Simulation summary

VWTa2Ge2Si6 (I4mm)
functional: PBE
remark: doubtful: it includes the strain energy of another functional's geometry
energy of mixing from WTaGeSi3 and VTaGeSi3 in the P4mm structure: -7.617 meV/atom